Computed values

Formula & Space group & Functional & Result \\
\hline
Nb2TaIn2S6 & R32 & r2SCAN+rVV10 & volume per atom 22 Å3/atom \\
tetragonal tungsten monoboride & - & r2SCAN & magnetic moment 0.0 μ_B/atom \\
WSe2 & P-6m2 & r2SCAN with spin-orbit coupling & VB-edge spin splitting Δ_v from r2SCAN 492 meV; r²SCAN spin-splitting energy ΔE at the CBM 198 meV; valence-band-edge valley splitting calculated with r²SCAN 492 meV \\
Mo9P & Pmm2 & PBE & volume per atom 16 Å3/atom \\